{"formula": "AlMn₃Nb₂", "sg": "P6₃/mmc", "case": "wavelength: 633, thickness: 10", "xc": "r2SCAN", "least plasma energy over polarisations [eV]": 1.26, "ratio of the second-greatest to the greatest of the three principal plasma energies": 0.75, "reflectance at 633 nm [%]": 60, "plasmonic quality −ε1/ε2 at 633 nm": 0.01, "lightness L*": 80, "redness a*": 2}
{"formula": "Sn₃Zr₅", "sg": "P6₃/mcm", "case": "wavelength: 1550, thickness: 10", "xc": "PBEsol", "least plasma energy over polarisations [eV]": 2.07, "ratio of the second-greatest to the greatest of the three principal plasma energies": 0.67, "reflectance at 1550 nm [%]": 60, "plasmonic quality −ε1/ε2 at 1550 nm": 0.00, "lightness L*": 78, "redness a*": 0.00}
{"formula": "Cr₅Se₆S₂", "sg": "C2/m", "case": "wavelength: 633, thickness: 10", "xc": "r2SCAN", "least plasma energy over polarisations [eV]": 1.60, "ratio of the second-greatest to the greatest of the three principal plasma energies": 0.94, "reflectance at 633 nm [%]": 34, "plasmonic quality −ε1/ε2 at 633 nm": 0.00, "lightness L*": 65, "redness a*": 1}
{"formula": "C36 Laves phase Ni₂Mg", "case": "wavelength: 1000, thickness: 10", "xc": "r2SCAN+rVV10", "least plasma energy over polarisations [eV]": 2.27, "ratio of the second-greatest to the greatest of the three principal plasma energies": 1, "reflectance at 1000 nm [%]": 72, "plasmonic quality −ε1/ε2 at 1000 nm": 0.50, "lightness L*": 83, "redness a*": 0.00}
{"formula": "KBa2Nb3O9", "sg": "P-3m1", "case": "wavelength: 1000, thickness: 10", "xc": "r2SCAN", "least plasma energy over polarisations [eV]": 3.73, "ratio of the second-greatest to the greatest of the three principal plasma energies": 1, "width of the clear window above the lowest plasmon [eV]": 2.34, "reflectance at 1000 nm [%]": 92, "plasmonic quality −ε1/ε2 at 1000 nm": 8.17, "lightness L*": 21}
{"formula": "ruthenium dioxide (RuO₂)", "sg": "P4₂/mnm", "xc": "r2SCAN", "least plasma energy over polarisations [eV]": 3.39, "ratio of the second-greatest to the greatest of the three principal plasma energies": 1, "share of sunlight that a flat surface absorbs [%]": 44, "transmittance of daylight through a film 10 nm thick [%]": 85, "plasmonic quality −ε1/ε2 at 633 nm": 2.10, "reflectance at 633 nm [%]": 73}
{"formula": "Zn₉Cu₇", "sg": "Pm3̄m", "xc": "r2SCAN", "least plasma energy over polarisations [eV]": 9.28, "ratio of the second-greatest to the greatest of the three principal plasma energies": 1, "share of sunlight that a flat surface absorbs [%]": 19, "transmittance of daylight through a film 10 nm thick [%]": 57, "plasmonic quality −ε1/ε2 at 633 nm": 8.00, "reflectance at 633 nm [%]": 93}
{"formula": "CoCu₂YBa₂O₇", "sg": "Pmmm", "xc": "r2SCAN", "least plasma energy over polarisations [eV]": 0.20, "ratio of the second-greatest to the greatest of the three principal plasma energies": 0.75, "share of sunlight that a flat surface absorbs [%]": 64, "transmittance of daylight through a film 10 nm thick [%]": 78, "plasmonic quality −ε1/ε2 at 633 nm": 0.00, "reflectance at 633 nm [%]": 26}
{"formula": "Zr₂Y₃N₄", "sg": "P3̄m1", "case": "wavelength: 633, thickness: 10", "xc": "PBEsol", "least plasma energy over polarisations [eV]": 2.01, "ratio of the second-greatest to the greatest of the three principal plasma energies": 1, "reflectance at 633 nm [%]": 65, "plasmonic quality −ε1/ε2 at 633 nm": 0.81, "lightness L*": 82, "redness a*": -5}
{"formula": "Sr3Sn5O12", "sg": "Ia-3d", "xc": "r2SCAN", "least plasma energy over polarisations [eV]": 1.31, "ratio of the second-greatest to the greatest of the three principal plasma energies": 1, "share of sunlight that a flat surface absorbs [%]": 71, "transmittance of daylight through a film 10 nm thick [%]": 97, "plasmonic quality −ε1/ε2 at 633 nm": 0.00, "reflectance at 633 nm [%]": 3}
{"formula": "Hf₂ScN₃", "sg": "P3̄m1", "xc": "r2SCAN+rVV10", "least plasma energy over polarisations [eV]": 6.30, "ratio of the second-greatest to the greatest of the three principal plasma energies": 1, "share of sunlight that a flat surface absorbs [%]": 18, "transmittance of daylight through a film 10 nm thick [%]": 78, "plasmonic quality −ε1/ε2 at 633 nm": 6.55, "reflectance at 633 nm [%]": 92}
{"formula": "Sc2TiN3", "sg": "I4/mmm", "xc": "r2SCAN+rVV10", "least plasma energy over polarisations [eV]": 5.00, "ratio of the second-greatest to the greatest of the three principal plasma energies": 1, "share of sunlight that a flat surface absorbs [%]": 54, "transmittance of daylight through a film 10 nm thick [%]": 71, "plasmonic quality −ε1/ε2 at 633 nm": 0.00, "reflectance at 633 nm [%]": 12}
{"formula": "Ti₂MgO₄", "sg": "R3m", "xc": "r2SCAN", "least plasma energy over polarisations [eV]": 0.19, "ratio of the second-greatest to the greatest of the three principal plasma energies": 1, "share of sunlight that a flat surface absorbs [%]": 65, "transmittance of daylight through a film 10 nm thick [%]": 97, "plasmonic quality −ε1/ε2 at 633 nm": 0.83, "reflectance at 633 nm [%]": 25}
{"formula": "Ga₂Sc₇Te₂", "sg": "Imm2", "case": "wavelength: 633, thickness: 10", "xc": "PBEsol", "least plasma energy over polarisations [eV]": 1.20, "ratio of the second-greatest to the greatest of the three principal plasma energies": 0.71, "reflectance at 633 nm [%]": 47, "plasmonic quality −ε1/ε2 at 633 nm": 0.00, "lightness L*": 73, "redness a*": 2}
{"formula": "Hg₂Sr₃", "sg": "P4/mbm", "case": "wavelength: 555, thickness: 10", "xc": "PBEsol", "least plasma energy over polarisations [eV]": 2.45, "ratio of the second-greatest to the greatest of the three principal plasma energies": 0.79, "width of the clear window above the lowest plasmon [eV]": 0.00, "reflectance at 555 nm [%]": 70, "plasmonic quality −ε1/ε2 at 555 nm": 1.29, "lightness L*": 88}
{"formula": "Ba₂NaO", "sg": "Cmme", "xc": "r2SCAN", "least plasma energy over polarisations [eV]": 2.09, "ratio of the second-greatest to the greatest of the three principal plasma energies": 0.90, "share of sunlight that a flat surface absorbs [%]": 47, "transmittance of daylight through a film 10 nm thick [%]": 80, "plasmonic quality −ε1/ε2 at 633 nm": 1.24, "reflectance at 633 nm [%]": 59}